Task: estimate the r2SCAN on HSE06 geometries result for N on O's site next to N on O's site in monoclinic HfO2 (P21/c) (charge -1, spin 1/2, on the O site with 4 Hf at a mean 2.20 Å and the O site with 4 Hf at a mean 2.20 Å, about Ci symmetry, nucleus: O with 3 Hf at 2.03 to 2.11 Å, 2.94 Å from the atom with the most spin, mean of 2 alike) (remark: this charge is never the stable one; in a test radical the isotropic part was over 25% off the all-electron value).
Answer: ¹⁷O Fermi contact term -2.78 MHz and b(¹⁷O) in A∥ = a + 2b -1.28 MHz

Task: estimate the PBEsol on HSE06 geometries result for C substituting for O paired with B substituting for Si in alpha-quartz SiO₂ (charge -1, spin 1, about C1 symmetry, nucleus: O with 1 B at 1.47 Å and 1 Si at 1.58 Å, 2.48 Å from the atom with the most spin).
Answer: ¹⁷O Fermi contact term -13.0 MHz, b(¹⁷O) in A∥ = a + 2b -4.24 MHz, ¹⁷O quadrupolar coupling constant CQ -5.66 MHz and net spin within the atom's Voronoi cell 0.059 electrons

Q: What does HSE06 give for interstitial N in HfZrO₄ (Pc) (polar orthorhombic phase, Hf and Zr in alternate (001) planes, charge -2, spin 1/2, about C1 symmetry, nucleus: O with 2 Zr at 2.03 to 2.61 Å and 2 Hf at 2.08 to 2.15 Å, 2.55 Å from the atom with the most spin) (remark: this charge is never the stable one)?
A: The ¹⁷O Fermi contact term is -11.5 MHz, the b(¹⁷O) in A∥ = a + 2b is -4.01 MHz, the net spin within the atom's Voronoi cell is 0.024 electrons, the s-orbital spin population in the atom's PAW sphere is 0.001 electrons and the integrated p spin density inside the atomic PAW sphere is 0.018 electrons.

Q: What does DD-PBE0 on HSE06 geometries give for an O interstitial in bixbyite In₂O₃ (Ia3̄) (charge +1, spin 1/2, about C1 symmetry, nucleus: O with 1 O at 1.32 Å and 2 In at 2.20 to 2.27 Å, 1.32 Å from the atom with the most spin)?
A: The ¹⁷O Fermi contact term is -33.3 MHz, the b(¹⁷O) in A∥ = a + 2b is -70.5 MHz, the ¹⁷O quadrupolar coupling constant CQ is -14.4 MHz and the net spin within the atom's Voronoi cell is 0.393 electrons.